{"compound": "PtSeO4", "space_group": "Cmcm", "method": "DFT-PBEsol", "remark": "without LO-TO splitting", "highest phonon wavenumber at q = 0 (without LO–TO splitting) [cm-1]": 789}
{"compound": "indium aluminum oxide (InAlO3)", "space_group": "R3c", "system": "-1% biaxial strain in the (0001) plane", "method": "DFT-PBEsol", "remark": "without LO-TO splitting", "highest phonon wavenumber at q = 0 (without LO–TO splitting) [cm-1]": 689}
{"compound": "La3Au2", "space_group": "P4/mbm", "method": "DFT-HSE06", "remark": "without LO-TO splitting", "highest phonon wavenumber at q = 0 (without LO–TO splitting) [cm-1]": 109}
{"compound": "potassium thallium niobium oxide (K2TlNbO4)", "space_group": "I-42m", "method": "DFT-PBEsol", "remark": "without LO-TO splitting", "highest phonon wavenumber at q = 0 (without LO–TO splitting) [cm-1]": 795}
{"compound": "Nb3W2Mo4 intermetallic", "space_group": "P-3m1", "method": "DFT-PBEsol", "remark": "without LO-TO splitting", "highest phonon wavenumber at q = 0 (without LO–TO splitting) [cm-1]": 258}
{"compound": "Na2HCl", "space_group": "P4/mmm", "method": "PET-OMAD-S (machine-learned potential)", "remark": "without LO-TO splitting", "highest phonon wavenumber at q = 0 (without LO–TO splitting) [cm-1]": 444}
{"compound": "Ag8Ni intermetallic", "space_group": "I4/mmm", "method": "PET-OMat-S (machine-learned potential)", "remark": "without LO-TO splitting", "highest phonon wavenumber at q = 0 (without LO–TO splitting) [cm-1]": 158}
{"compound": "Pd5In2 intermetallic", "space_group": "Cccm", "method": "PET-OMat-S (machine-learned potential)", "remark": "without LO-TO splitting", "highest phonon wavenumber at q = 0 (without LO–TO splitting) [cm-1]": 201}
{"compound": "As3Al2N3P2", "space_group": "Cm", "method": "PET-OMat-S (machine-learned potential)", "remark": "without LO-TO splitting", "highest phonon wavenumber at q = 0 (without LO–TO splitting) [cm-1]": 737}
{"compound": "Nb3Co2Al3 intermetallic", "space_group": "P-62m", "method": "DFT-PBEsol", "remark": "without LO-TO splitting", "highest phonon wavenumber at q = 0 (without LO–TO splitting) [cm-1]": 333}
{"compound": "manganese ruthenium silicide (MnRuSi4)", "space_group": "P4/mmm", "method": "MACE-MPA-0 (machine-learned potential)", "remark": "without LO-TO splitting", "highest phonon wavenumber at q = 0 (without LO–TO splitting) [cm-1]": 442}
{"compound": "C8H6BrN3O2", "space_group": "P-1", "method": "PET-MAD-S 1.6+D3(BJ) (machine-learned potential)", "remark": "without LO-TO splitting", "highest phonon wavenumber at q = 0 (without LO–TO splitting) [cm-1]": 3189}
{"compound": "BaSrLuFeO6", "space_group": "F-43m", "method": "MACE-MPA-0 (machine-learned potential)", "remark": "without LO-TO splitting", "highest phonon wavenumber at q = 0 (without LO–TO splitting) [cm-1]": 599}
{"compound": "potassium barium arsenide (KBaAs)", "space_group": "F-43m", "method": "CAM-B3LYP", "remark": "without LO-TO splitting", "highest phonon wavenumber at q = 0 (without LO–TO splitting) [cm-1]": 131}
{"compound": "PbSbAsO6", "space_group": "P312", "method": "MACE-MPA-0 (machine-learned potential)", "remark": "without LO-TO splitting", "highest phonon wavenumber at q = 0 (without LO–TO splitting) [cm-1]": 656}
{"compound": "TaAsS", "space_group": "Immm", "method": "PET-MAD-S 1.6 (machine-learned potential)", "remark": "without LO-TO splitting", "highest phonon wavenumber at q = 0 (without LO–TO splitting) [cm-1]": 328}